Q: What does PBEsol give for SnSiGe2 (space group Cm) (-3% biaxial strain in the (100) plane, other dimensions held)?
A: The energy relative to the unstrained cell is 24.37 meV/atom and the mean in-plane stress, positive in tension is -5.374 GPa.

Task: estimate the PBEsol result for ordered Zr$_{0.5}$Ti$_{0.5}$O$_{2}$ (space group No. 31) (biaxial ε$_{∥}$ = -1%, (001) plane).
Answer: energy relative to the unstrained cell 1.207 meV/atom and mean in-plane stress, positive in tension -0.976 GPa

Q: What does PBE give for SnGe$_{2}$Se$_{3}$ (space group No. 164) (biaxial ε$_{∥}$ = +0.5%, (0001) plane)?
A: The energy relative to the unstrained cell is 0.305 meV/atom and the mean in-plane stress, positive in tension is 0.457 GPa.

Q: What does MACE-MPA-0 (machine-learned potential) give for hollandite-type Ir$_{4}$KO$_{8}$ (space group No. 87) (under uniaxial strain of +2% in the [001] direction)?
A: The energy relative to the unstrained cell is 3.215 meV/atom and the uniaxial stress, positive in tension is 4.226 GPa.

Q: What does EAM (force field) give for NiCoFe$_{2}$ (space group No. 10) (biaxial ε$_{∥}$ = -0.8%, (100) plane)?
A: The energy relative to the unstrained cell is 1.568 meV/atom and the mean in-plane stress, positive in tension is -2.799 GPa.

Q: What does PET-OMat-S (machine-learned potential) give for Fe$_{6}$Ru (space group No. 12) (under uniaxial strain of +3% in the [010] direction)?
A: The energy relative to the unstrained cell is 6.698 meV/atom and the uniaxial stress, positive in tension is 6.022 GPa.

Task: estimate the PET-OMAD-S+D3(BJ) (machine-learned potential) result for SiO$_{2}$ (space group No. 15) (-2.25% strain along [100], no Poisson relaxation).
Answer: energy relative to the unstrained cell 1.839 meV/atom and uniaxial stress, positive in tension -1.869 GPa

Task: estimate the MACE-MPA-0 (machine-learned potential) result for VRb$_{4}$S$_{4}$ (space group No. 215) (biaxial ε$_{∥}$ = +1%, (110) plane).
Answer: energy relative to the unstrained cell 0.297 meV/atom and mean in-plane stress, positive in tension 0.148 GPa

Task: estimate the PBE result for ordered Hf$_{0.75}$Zr$_{0.25}$O$_{2}$ (space group No. 115) (biaxial ε$_{∥}$ = +1%, (110) plane).
Answer: energy relative to the unstrained cell 2.333 meV/atom and mean in-plane stress, positive in tension 3.596 GPa

Task: estimate the PBEsol result for GaAlN2 (space group P3m1) (+1% biaxial strain in the (0001) plane, other dimensions held).
Answer: energy relative to the unstrained cell 3.291 meV/atom and mean in-plane stress, positive in tension 4.722 GPa

Task: estimate the PBE result for Nb$_{5}$N$_{6}$ (space group No. 193) (ε$_{biax}$ = -2.4% in the (10-10) plane, all other strains zero) (remark: doubtful).
Answer: energy relative to the unstrained cell 28.44 meV/atom

Task: estimate the PBEsol result for Al2CS (space group R3m) (-2% biaxial strain in the (0001) plane).
Answer: energy relative to the unstrained cell 11.32 meV/atom and mean in-plane stress, positive in tension -6.020 GPa

Q: What does PBE give for MgZn2O3 (space group Cmc21) (+0.8% uniaxial strain along [010])?
A: The energy relative to the unstrained cell is 0.297 meV/atom and the uniaxial stress, positive in tension is 0.962 GPa.

Q: What does PBE+rVV10L give for trigonal Te (under uniaxial strain of +3.6% in the [0001] direction)?
A: The energy relative to the unstrained cell is 6.697 meV/atom and the uniaxial stress, positive in tension is 1.871 GPa.

Q: What does PET-OMat-S (machine-learned potential) give for ordered CdSe$_{0.5}$Te$_{0.5}$ (space group No. 156) (ε$_{biax}$ = +3% in the (0001) plane, all other strains zero)?
A: The energy relative to the unstrained cell is 15.27 meV/atom and the mean in-plane stress, positive in tension is 2.321 GPa.

Q: What does non-SCC DFTB (tight binding) give for w-BN (space group P63mc) (-2.4% biaxial strain in the (0001) plane)?
A: The energy relative to the unstrained cell is 18.82 meV/atom and the mean in-plane stress, positive in tension is -21.16 GPa.